Simulation summary

Task: estimate the r²SCAN+rVV10//rev-vdW-DF2 result for the reaction Rh(acac)* + H* → Rh* + Hacac* on Al/Rh-terminated RhAl(110) (Hacac: acetylacetone (enol), acac: acetylacetonate) (remark: this method puts whole depositions too far uphill).
Answer: reaction energy for separately adsorbed reactants and products 1.00 eV

Q: What does optB88-vdW//rev-vdW-DF2 give for the reaction Al(CH3CH(CH2)CH3)2(hfac)* → Al(CH3CH(CH2)CH3)(hfac)* + CH3CH(CH2)CH3* on Al-terminated θ-CuAl2(001) (hfac: hexafluoroacetylacetonate) (remark: this method puts whole depositions too far uphill)?
A: The reaction energy for separately adsorbed reactants and products is -0.35 eV.

Task: estimate the optB88-vdW//rev-vdW-DF2 result for the surface reaction CCHCHCHC(C)O(ads) + O(ads) → CCHCHCC(C)O(ads) + OH(ads) on Ir(211) (remark: not checked against measurements).
Answer: reaction energy for separately adsorbed reactants and products 0.19 eV

Task: estimate the rev-vdW-DF2//r²SCAN+rVV10 result for the reaction Si-H* + HfI4 → Si-HfI3* + HI on Si(100)-(2×1) with H-Si-Si-H surface dimers (one H per dimer atom) (1.18 nm² surface unit cell) (remark: not checked against measurements).
Answer: reaction energy from the separated reactants to the adsorbed products 0.88 eV, ΔE, separated reactants → separated products 1.17 eV and product desorption energy 0.30 eV

Q: What does optB88-vdW//rev-vdW-DF2 give for EtCpH* → EtCp* + H* on the Ru(0001) surface (EtCpH: 1-ethylcyclopentadiene) (remark: not checked against measurements)?
A: The reaction energy for separately adsorbed reactants and products is -0.66 eV.

Task: estimate the rev-vdW-DF2 result for the elementary step MoCl$_5$* + SiH$_3$* → MoCl$_4$* + SiH$_3$Cl* on Si-terminated Mo$_3$Si(110) (remark: this method puts whole depositions too far uphill).
Answer: reaction energy for separately adsorbed reactants and products -0.51 eV

Q: What does HSE06-D3(BJ)//r²SCAN+rVV10 give for the reaction O-H* + Ru(cymene)(chd) → O-Ru(cymene)(chd·H)* (Ru(cymene)(chd) = (1,3-cyclohexadiene)(p-cymene)ruthenium) at a full inhibitor layer of acetic acid (bound by AcOH + OH* → C2H3O2* + H2O; 3.4 per nm²), less one molecule per cell, on amorphous SiO2 with 4.1 OH per nm² (1.45 nm² cell) (remark: not checked against measurements; one patch of a glass that a learned potential made; the slab has a lower form)?
A: The reaction energy from the separated reactants to the adsorbed products is -0.20 eV.

Q: What does r²SCAN+rVV10//rev-vdW-DF2 give for the hydrogenation of iPr-amd by H$_2$O to HiPr-amd and OH on cobalt (0001) (all species adsorbed) (HiPr-amd: N,N'-diisopropylacetamidine, iPr-amd: N,N'-diisopropylacetamidinate) (remark: not checked against measurements)?
A: The reaction energy for separately adsorbed reactants and products is -0.29 eV.